Computed values

Q: What does DFT-r2SCAN give for GaSnSbO6 (space group P4_2nm, No. 102) (temperature: 300)?
A: The c-axis lattice thermal conductivity at 300 K from the Boltzmann transport equation with r2SCAN is 27.98 W m-1 K-1.

Q: What does DFT-r2SCAN give for Ir2Pt3P10 (space group P2_1/c, No. 14) (temperature: 300)?
A: The c-axis lattice thermal conductivity at 300 K from the Boltzmann transport equation with r2SCAN is 46.35 W m-1 K-1.

Q: What does DFT-r2SCAN give for stannite-type Cu2HgSiTe4 (temperature: 300)?
A: The c-axis lattice thermal conductivity at 300 K from the Boltzmann transport equation with r2SCAN is 2.06 W m-1 K-1.

Q: What does DFT-r2SCAN give for ScGa2O4 (space group C2/m, No. 12) (temperature: 300)?
A: The c-axis lattice thermal conductivity at 300 K from the Boltzmann transport equation with r2SCAN is 13.77 W m-1 K-1.

Q: What does r2SCAN+D4 give for ZrBr2 (space group P6_3/mmc, No. 194) (temperature: 300)?
A: The c-axis lattice thermal conductivity at 300 K from the Boltzmann transport equation with r2SCAN is 0.95 W m-1 K-1.

Task: estimate the r2SCAN+rVV10 result for Te5S (space group C2) (temperature: 300).
Answer: c-axis lattice thermal conductivity at 300 K from the Boltzmann transport equation with r2SCAN 1.88 W m-1 K-1

Task: estimate the DFT-r2SCAN result for sillimanite (Al2SiO5) (temperature: 300).
Answer: c-axis lattice thermal conductivity at 300 K from the Boltzmann transport equation with r2SCAN 28.50 W m-1 K-1
As measured, it has a thermal conductivity of 9.09 W/(m K) (sillimanite, polycrystal, 298 K).

Task: estimate the DFT-r2SCAN result for Cu2HgZn2Si2Te8 (space group P-4, No. 81) (temperature: 300).
Answer: c-axis lattice thermal conductivity at 300 K from the Boltzmann transport equation with r2SCAN 1.30 W m-1 K-1